{"formula": "HfMnGe", "sg": "P-62m, #189", "xc": "DFT (r2SCAN)", "μ_0M_s [T]": 0.66, "degree of spin polarisation at the Fermi energy [%]": -2}
{"formula": "Ti2FeGa2", "sg": "I41/amd, #141", "xc": "DFT (r2SCAN)", "μ_0M_s [T]": 0.005, "degree of spin polarisation at the Fermi energy [%]": -41}
{"formula": "CsRbReS4", "sg": "P21/m, #11", "xc": "r2SCAN+rVV10", "μ_0M_s [T]": 0.054, "degree of spin polarisation at the Fermi energy [%]": 100}
{"formula": "RbSrCrO4", "sg": "P21/m, #11", "xc": "r2SCAN+U", "μ_0M_s [T]": 0.091}
{"formula": "Mn2Co3Al", "sg": "Cmmm, #65", "xc": "DFT (r2SCAN)", "μ_0M_s [T]": 1.38, "degree of spin polarisation at the Fermi energy [%]": 66}
{"formula": "BaNiZn2Ga", "sg": "P4/mmm, #123", "xc": "DFT (r2SCAN)", "μ_0M_s [T]": 0.057, "degree of spin polarisation at the Fermi energy [%]": -11}
{"formula": "SrPuN2", "sg": "P63/mmc, #194", "xc": "DFT (r2SCAN)", "μ_0M_s [T]": 0.71}
{"formula": "Cu2SeBr3", "sg": "C2/m", "xc": "r2SCAN+rVV10", "μ_0M_s [T]": 0.041, "degree of spin polarisation at the Fermi energy [%]": -61}
{"formula": "SrOs2O8", "sg": "C2/m, #12", "xc": "r2SCAN+rVV10", "μ_0M_s [T]": 0.13, "degree of spin polarisation at the Fermi energy [%]": 100}
{"formula": "Sr3CrSb2O9", "sg": "P-3m1, #164", "xc": "r2SCAN+U", "μ_0M_s [T]": 0.21, "degree of spin polarisation at the Fermi energy [%]": 24}
{"formula": "MgMnPt4Ga2", "sg": "C2/m, #12", "xc": "DFT (r2SCAN)", "μ_0M_s [T]": 0.42, "degree of spin polarisation at the Fermi energy [%]": -9}
{"formula": "C22H24CuN4O4", "sg": "P-1, #2", "xc": "r2SCAN+rVV10", "μ_0M_s [T]": 0.023}
{"formula": "FeNi14Rh", "sg": "Amm2", "xc": "DFT (r2SCAN)", "μ_0M_s [T]": 0.94, "degree of spin polarisation at the Fermi energy [%]": -72}
{"formula": "C24H26Co", "sg": "P-1", "xc": "r2SCAN+rVV10", "μ_0M_s [T]": 0.025}
{"formula": "Ca3PaN4", "sg": "P2/c", "xc": "DFT (r2SCAN)", "μ_0M_s [T]": 0.096, "degree of spin polarisation at the Fermi energy [%]": -100}
{"formula": "Hf2RhAl3", "sg": "P63/mmc", "xc": "DFT (r2SCAN)", "μ_0M_s [T]": 0.17, "degree of spin polarisation at the Fermi energy [%]": 4}
{"formula": "Ca2ZrVO6", "sg": "P21/c, #14", "xc": "r2SCAN+U", "μ_0M_s [T]": 0.098}
{"formula": "Ag2CuCoF6", "sg": "P21/c, #14", "xc": "r2SCAN+U", "μ_0M_s [T]": 0.19}
{"formula": "CaFe3Si2", "sg": "P63/mmc, #194", "xc": "DFT (r2SCAN)", "μ_0M_s [T]": 0.74, "degree of spin polarisation at the Fermi energy [%]": -22}
{"formula": "LaNiTeO6", "sg": "C2", "xc": "r2SCAN+U", "μ_0M_s [T]": 0.098}
{"formula": "VFe2Ni", "sg": "P4/mmm, #123", "xc": "DFT (r2SCAN)", "μ_0M_s [T]": 0.71, "degree of spin polarisation at the Fermi energy [%]": -88}
{"formula": "Li3GdAt6", "sg": "C2, #5", "xc": "r2SCAN+rVV10", "μ_0M_s [T]": 0.23}
{"formula": "Y2CuFeO6", "sg": "P21/c", "xc": "r2SCAN+U", "μ_0M_s [T]": 0.31}
{"formula": "Na3Ce3PaS8", "sg": "R-3m, #166", "xc": "r2SCAN+rVV10", "μ_0M_s [T]": 0.12}
{"formula": "Hf5Ti", "sg": "Imm2, #44", "xc": "DFT (r2SCAN)", "μ_0M_s [T]": 0.019, "degree of spin polarisation at the Fermi energy [%]": -3}
{"formula": "KPbMnBr6", "sg": "P-31c, #163", "xc": "r2SCAN+U+rVV10", "μ_0M_s [T]": 0.15}
{"formula": "La8PtP3Te4", "sg": "R-3m, #166", "xc": "r2SCAN+rVV10", "μ_0M_s [T]": 0.043, "degree of spin polarisation at the Fermi energy [%]": -26}
{"formula": "KCuCo3O8", "sg": "C2/m, #12", "xc": "r2SCAN+U", "μ_0M_s [T]": 0.066}
{"formula": "K2EuNb5O15", "sg": "Pbam, #55", "xc": "DFT (r2SCAN)", "μ_0M_s [T]": 0.23}
{"formula": "ZrTi2Se4", "sg": "C2/m", "xc": "DFT (r2SCAN)", "μ_0M_s [T]": 0.14, "degree of spin polarisation at the Fermi energy [%]": 30}
{"formula": "Cr2RuRh", "sg": "Cm, #8", "xc": "DFT (r2SCAN)", "μ_0M_s [T]": 0.036, "degree of spin polarisation at the Fermi energy [%]": -3}
{"formula": "Ag7ScF12", "sg": "R-3, #148", "xc": "DFT (r2SCAN)", "μ_0M_s [T]": 0.079, "degree of spin polarisation at the Fermi energy [%]": -98}